Computed values

With r²SCAN+U, we obtain for Ba3Cu2PuO9 (C2/m) a nearest-neighbour Cu–O distance of 1.95 angstrom, a nearest-neighbour Pu–O distance of 1.95 angstrom and a nearest-neighbour Ba–O distance of 2.70 angstrom. With r²SCAN+rVV10, we obtain for La4PdTe3 (Cmmm) an interband ε_2 at 3 eV of 5.8 and an interband ε_2 at 5 eV of 8.9.